{"compound": "interstitial O near the interface of amorphous Al2O3 on amorphous SiO2", "system": "0.5 Å into the amorphous Al2O3 from interface 2, bonded to 1 O + 1 Si at charge +1, bonded to 1 Al + 1 Si at charge -2", "method": "HISS", "remark": "one site in one model; the defect moves or rebonds away from this site; the same calculation in HSE06 missed its lab check", "transition level above valence band of amorphous Al2O3 (0/-1) [eV]": 2.57, "transition level above valence band of amorphous Al2O3 (-1/-2) [eV]": 2.67}